{"compound": "(100)-oriented HfF4 surface", "system": "reaction Hf* + 4 F* + 4 H2O(g) → Hf vacancy + Hf(OH)4(g) + 4 HF(g) at a top Hf atom (originally bonded to 6 F), surface area of 1.52 nm² per cell", "method": "RPBE//r2SCAN+rVV10", "remark": "r2SCAN+rVV10 missed its lab check on which materials etch", "overall ΔE per removed atom [eV]": 3.19}
{"compound": "ZnEt2 adsorbate on clean RuO2(110)", "system": "coverage 0.85 per nm², reacted: split into ZnC2H5 (on O) and C2H5 (on O), 1 Zn-C bond opened", "method": "vdW-DF2", "remark": "the same calculation in r2SCAN+rVV10 missed its lab check; other products may be lower", "reactive adsorption energy E_ads vs. gas-phase adsorbate (more negative = stronger binding) [eV]": -2.76}
{"compound": "substitutional fluorine impurity (F_O) in amorphous In-Ga-Zn-O of composition In:Ga:Zn = 1:1:2", "system": "O site originally coordinated by two Zn at 1.97 and 2.07 Å and two In at 2.13 and 2.29 Å", "method": "DFT-HSE06", "remark": "a learned potential made the glass; not checked against measurements; one site in one model", "Fermi level, counted upwards from the conduction band minimum, at which the ion takes two electrons and parts into a neutral O vacancy and a distant ion (charge +1) [eV]": 0.55}
{"compound": "gas-phase dissociation HfCp(NMe2)⁺ (rearranged) → HfCp + NMe2⁺ (rearranged)", "method": "ωB97M-V//ωB97X-D3(BJ)", "remark": "not checked against measurements", "energy of dissociation at 0 K [eV]": 4.07}